DFT results

otherwise H-covered Si(111), band of the Si-H stretch of SiH bonded to two Cl and Si (one mode per cell) at the reacting site after the step SiH2Cl2(g) → SiHCl2* + H* (at two neighbouring top atoms (bare Si and bare Si)), 1.2 nm² cell by r2SCAN+rVV10 (remark: not checked against measurements; this method's intensities are noisy on Si and Ge, and weak ones by twofold or more; the product may have lower forms) -> IR band intensity per simulation cell (electric field along the surface normal) 3.2 km/mol
the reaction Ru(dmpd)2* → Ru(CH3C(CH)CHC(CH2)CH3)(dmpd)* + H* on Ru(0001) precovered with 10.1 H per nm², 1.59 nm² cell, dmpd: 2,4-dimethylpentadienyl by harmonic transition-state theory on rev-vdW-DF2 (remark: this method missed its lab check on clean surfaces' barriers; the barrier may be too high, as the path starts above the reactants' lowest state; the search may have missed a lower arrangement of the layer; only an estimate, as no saddle converged; may be too fast, as any rise to the separated fragments isn't counted) -> 200 °C forward rate constant, log10(k/s⁻¹) 9.4, 300 °C forward rate constant, log10(k/s⁻¹) 9.9, 400 °C forward rate constant, log10(k/s⁻¹) 10.3
HfO₂ in the tetragonal P42/nmc phase with 6.25% lanthanum and 6.25% tantalum substitution on the cation sublattice, clamped to the polar phase's (001) plane at 0% biaxial strain, in its own lowest orientation, one quasi-random Hf28La2Ta2O64 cell by r2SCAN+rVV10 (remark: this method missed its lab check; the tetragonal cell is distorted, and is tetragonal only on average) -> mean static dielectric constant at fixed strain 30.3, static ε^S33 in the film frame, with the fourfold axis in the film plane 36.6, minimum principal static dielectric constant (clamped, constant strain) 18.5, intermediate principal value of the clamped static dielectric tensor 34.3, largest eigenvalue of the static dielectric tensor at fixed strain 38.2
Ne–Bi pair (neutral atoms, isolated), lowest electronic state found, spin-unrestricted by scalar-relativistic LDA (remark: unlike r2SCAN's) -> N↑ − N↓ at 2 Å separation 1
amorphous phase of InGaZnO₄ (270 K/ps quench), In atom (neighbours O at 2.10, 2.14, 2.21, 2.27, 2.33 and 2.45 Å; nearest metal In at 3.15 Å), defect-free, quenched sample 6 by HSE06 ΔSCF on r2SCAN geometries (remark: not checked against measurements; a learned potential made the glass) -> XPS chemical shift ΔEb of the In 3d level relative to its mean in the defect-free film 0.24 eV
Ca-doped, O-deficient anatase TiO₂ (2 Ca_Ti + 2 V_O in 8 f.u.), lowest arrangement found, stress-free, space group P-1, the ideal anatase cell's axes a ≤ b by PBEsol (remark: the same calculation in r2SCAN+rVV10 missed its lab check; the anatase cell is probably only metastable; the anatase cell is partly reconstructed) -> a-axis soft-mode frequency 257 1/cm, soft-mode frequency (E ∥ b) 203 1/cm, soft-mode frequency along the c axis 299 1/cm, relative contribution of the soft mode to the lattice dielectric constant along a 0.10, relative weight of the soft mode in the phonon part of the permittivity (E ∥ b) 0.13, proportion of the ionic dielectric response along c arising from the soft phonon 0.11
elementary step RhF₆* + B* → RhF₅* + BF* on Rh(111) by r2SCAN+rVV10//rev-vdW-DF2 (remark: this method puts whole depositions too far uphill; the energy of spin polarization is rev-vdW-DF2's; the slab's lower magnetic state isn't used) -> reaction energy with each species adsorbed separately -3.47 eV
amorphous In-Ga oxide (In:Ga = 1:1), O atom (bonded to 2 In and 1 Ga; 3.06 Å from the defect) at an O vacancy (charge +2; the missing O was bonded to 1 In and 2 Ga; nearest metals Ga at 1.8 Å, In at 2.3 Å, Ga at 2.7 Å, Ga at 2.8 Å and In at 3.2 Å) by r2SCAN (remark: not checked against measurements; a learned potential made the glass; includes a lasting rearrangement of the glass; without the cell's charged background, about 0.2 eV higher per unit of positive charge; with the core hole its sign may differ) -> O 1s binding energy shift in the initial-state approximation, relative to the O mean in the pristine film -0.51 eV, initial-state O 1s core-level binding energy shift relative to the same atom in the defect-free structure -0.10 eV
gaseous GeBrI⁻, doublet, anion of: bromoiodogermylene by ωB97X-D3(BJ) -> net atomic charge of germanium in the Hirshfeld scheme -0.21 e, net atomic charge of bromine in the Hirshfeld scheme -0.39 e, net atomic charge of iodine in the Hirshfeld scheme -0.40 e, unpaired spin population on germanium from Hirshfeld analysis 0.84, unpaired spin population on bromine from Hirshfeld analysis 0.08, unpaired spin population on iodine from Hirshfeld analysis 0.09
elementary step CH₂CCCHCHC* + O* → CHCCCHCHC* + OH* on Ir(211) by r2SCAN+rVV10//rev-vdW-DF2 (remark: not checked against measurements) -> reaction energy with each species adsorbed separately -0.10 eV
amorphous Si₃N₄ film surface with NH₂ and NH site densities of 4.3 and 4.3 nm⁻², respectively, (diisopropylamino)silane adsorbed, 1.16 nm² cell by r2SCAN+rVV10 (remark: one patch of a glass that a learned potential made; the slab has a lower form) -> change in the surface-normal dipole moment per cell on adsorption, positive if its positive end is on the vacuum side 0.04 e Å, ΔE_ZPE of adsorption 0.03 eV, entropy change upon adsorption within the harmonic approximation, T = 250 °C, p = 1 bar -185 J/(mol K)
amorphous In-Ga-Zn-O (In:Ga:Zn = 5:1:6), O vacancy holding one H (charge 0; as H on metal; the missing O was bonded to 3 In and 1 Ga; nearest metals In at 2.2 Å, Ga at 2.5 Å, In at 2.7 Å, In at 2.9 Å and Zn at 3.4 Å) by LAK on r2SCAN geometries (remark: not checked against measurements; a learned potential made the glass; it may ionize in a larger cell; this form is never the stable one in HSE06) -> overall ESR hyperfine broadening from In, Ga and H nuclei (standard deviation σ) 53.5 mT, RMS field spread σB of the whole In, Ga and H EPR hyperfine pattern about its center of gravity (largest single-nucleus contribution excluded) 16.9 mT, spin PR (fraction of the ~160-atom supercell) 0.057
O-site vacancy in amorphous quaternary In–Ga–Zn–O, In:Ga:Zn = 2:3:1, 174-atom sample no. 2, Fermi level at the conduction band minimum, against ½O2 by HISS (remark: a learned potential made the glass; not checked against measurements; the highest saddle's energy is only estimated; corrected for the glass's own relaxation) -> formation plus migration energy for long-range diffusion, from the lowest-energy site, charge state +2 4.81 eV
freestanding (110)-oriented monoclinic HfO₂ (P21/c) thin film with a thickness of 6 cation layers, bare by r2SCAN+rVV10 (remark: not checked against measurements; the k-mesh can miss a band edge) -> χ (bulk CBM, two-surface average) 1.62 eV
nitrogen substituting for oxygen in amorphous indium gallium zinc oxide (In:Ga:Zn = 4:1:1), at an O site originally bonded to In at 2.05 Å, In at 2.18 Å, In at 2.26 Å, In at 2.46 Å by HSE06 (remark: a learned potential made the glass; not checked against measurements, and a related check on crystals missed; a single hole may be bound too weakly; one site in one model) -> effective correlation energy U_eff 0.33 eV
amorphous ternary oxide containing indium and zinc in a mole ratio of 1 to 3, O atom (bonded to 2 In and 2 Zn; 3.90 Å from the defect) at an O vacancy holding two H (charge 0; as two H on metals; the missing O was bonded to 1 In and 3 Zn; nearest metals Zn at 2.1 Å, Zn at 2.1 Å, Zn at 2.3 Å, In at 2.3 Å and Zn at 3.2 Å) by HSE06 on r2SCAN geometries (remark: such values missed their lab check; a learned potential made the glass) -> ¹⁷O QCC (C_Q) -2.45 MHz
α-cristobalite SiO2(101) with 4.9 single silanols per nm², band of the O-H stretch of hydrogen-bonded OH bonded to Si (the higher in wavenumber of 2 such; one mode per cell) at the reacting site before the step O-Hf(C5H5)(NMe2)2* → O-HfH(C5H5)(NMe2)* + MeN=CH2 (earlier: HfCp(NMe2)3 binds at O-H and loses NMe2 as HNMe2), 1.6 nm² cell by r2SCAN+rVV10 (remark: such values missed their lab check in r2SCAN+rVV10; rough for a hydrogen-bonded group) -> Morse-corrected vibrational frequency 3316 1/cm
cyclo[C(CHCH₂)CHCH(O)CHCHCH]_ad + O_ad → cyclo[C(CCH₂)CHCH(O)CHCHCH]_ad + OH_ad on the (111) surface of Mo by harmonic transition-state theory on rev-vdW-DF2 (remark: this method missed its lab check on barriers) -> log10 of the site-normalized forward rate constant in s⁻¹ at unit coverages, 200 °C 2.8, log10 of the site-normalized forward rate constant in s⁻¹ at unit coverages, 300 °C 4.6, log10 of the site-normalized forward rate constant in s⁻¹ at unit coverages, 400 °C 5.8, common logarithm of the rate constant of the back reaction in s⁻¹ per site, at 300 °C and unit coverages 10.7
single Ba impurity atom in fluorosilicate glass (FSG) (SiOF) with 7% F, charge +2, mean over cells by r2SCAN (remark: the glass is a bond-switching model) -> Bader atomic charge of Ba at the TS of the hop 1.74 e, net spin moment at the transition state of migration 0 μB, distance from Ba to its nearest atom at the transition state of migration 2.57 Å, E_strain of the glass (transition state of migration) 1.65 eV
P42/nmc tetragonal Hf₀.₅Zr₀.₅O₂, Mg on 6.25% of cation sites, compensating O vacancies on 3.12% of O sites, stress-free, one quasi-random Hf15Zr15Mg2O62 cell by r2SCAN (remark: not checked against measurements) -> calculated VBM–CBM gap (counting any defect levels) 4.6 eV
O atom elimination from OsO₂F₂ upon gas-phase electron capture to leave the OsOF₂⁻ anion by B2GP-PLYP-D3(BJ)//ωB97X-D3(BJ) (remark: not checked against measurements) -> thermochemical threshold Eth(0 K) 2.68 eV
β-Ga₂O₃ (010), clean surface, reaction Ga* + HCOOH(g) → Ga(HCOO)* + H* (on O) at a top Ga atom (originally bonded to 3 O), 1.37 nm² cell by rev-vdW-DF2//r2SCAN+rVV10 (remark: not checked against measurements; the surface is metastable, as it has a lower form) -> ligand uptake energy (negative = exothermic) -3.06 eV
gas-phase dissociative electron attachment e⁻ + SiMe3(OiPr) → SiMe3⁻ + OiPr by PBE0-D3(BJ)//ωB97X-D3(BJ) (remark: not checked against measurements) -> thermochemical threshold Eth(0 K) 4.11 eV
clean TiN(100), reaction Mo(PhEt)2 → Mo(PhEt)* + PhEt* (Mo(PhEt)2 = bis(ethylbenzene)molybdenum) at a full inhibitor layer of acetylacetone (enol) (bound by Hacac → C5H7O2* + ½ H2; 3.4 per nm²), less one molecule per cell,, 1.78 nm² cell by rev-vdW-DF2//r2SCAN+rVV10 (remark: not checked against measurements; from a constrained structure, not a true saddle; its electronic state is in doubt) -> Ea from the adsorbed state 5.73 eV
monocation [Sn(NO₃)(H₂O)₃]⁺ in water solution, roughly square pyramidal, singlet, ligand bound by 2 O; ligand, in any protonation state: nitrate by B3LYP-D4/C-PCM with no outer waters -> minimum Sn–O_ligand bond length 2.296 Å, longest bond length from Sn to the ligand's O 2.892 Å, min. Sn–water bond length 2.323 Å, longest Sn–water bond distance 2.473 Å
gas-phase formation of VO(C₂H₅)Cl₂ and Zn(C₂H₅)Cl from VOCl₃ and Zn(C₂H₅)₂ via ligand exchange by ωB97X-D3(BJ) -> singlet TS entropy relative to isolated reactants (T = 298 K, p = 1 bar) -182.2 J/(mol K), ΔZPE‡ (singlet, relative to separated reactants) 2.6 kJ/mol
clean RuAl(110), N atom (in N2; bonded to N) of reacted N2O (split into N2 (on Ru) and O (on Al and Ru)), coverage 1.00 per nm² by r2SCAN on r2SCAN+rVV10 geometries (remark: other products may be lower) -> ground-state q_Bader(N) 0.31 e, final-state Bader charge of N, including the core-hole charge -0.65 e, Bader electron gain ΔN of the adsorbate in response to core ionization (overestimates the transferred charge) 0.99
an N vacancy near the interface of Si3N4 on the polar faces of GaN, 3.9 Å into the GaN from interface 1, the Ga face, (0001), of GaN against Si3N4, at a site bonded to 4 Ga by TASK (remark: one site in one model; a metastable level in HSE06; the same calculation in HSE06 missed its lab check) -> (+3/+2) charge transition level above the VBM of GaN 0.04 eV
Cd₂Au₄Ca [I4/mmm], r2SCAN structure by LAK + Boltzmann transport with a constant mean free path (remark: not checked against measurements) -> [ρ(B) − ρ(0)]/ρ(0) (orbital, B ⊥ J, mean of three axes, Bλ = 100 T nm) 3.4 %, [ρ(B) − ρ(0)]/ρ(0) (orbital, B ⊥ J, mean of three axes, Bλ = 1000 T nm) 63 %, orbital contribution to the longitudinal magnetoresistance at Bλ = 100 T nm, averaged over x, y and z 2.3 %, orbital contribution to the longitudinal magnetoresistance at Bλ = 1000 T nm, averaged over x, y and z 27 %
Pd-for-W substitution in a freestanding 2H-phase WSe₂ monolayer by r2SCAN+rVV10 (remark: not checked against measurements) -> E_f (q = 0, fcc Pd and bcc W references) 3.63 eV
amorphous In-Ga-Zn-O (In:Ga:Zn = 3:1:1), O atom (bonded to 1 In and 2 Ga; 3.77 Å from the defect) at interstitial H (charge +1; as a hydroxyl; nearest metals In at 2.6 Å, In at 2.7 Å, In at 2.8 Å, Ga at 2.8 Å and In at 3.0 Å) by r2SCAN (remark: such values missed their lab check; a learned potential made the glass) -> ¹⁷O QCC (C_Q) 4.61 MHz, asymmetry ηQ of the quadrupole coupling tensor 0.26
the reaction TiCl2* → TiCl* + Cl* on Si/Ti-terminated C54-TiSi2(131) (axes a < b < c) by rev-vdW-DF2 (remark: the saddle has no imaginary mode on a rigid slab) -> d(Ti–Cl) at the transition state for the bond being cleaved 3.40 Å, Q_ads^TS (Bader, net) -0.21 e, ZPE correction to Ea,fwd -0.02 eV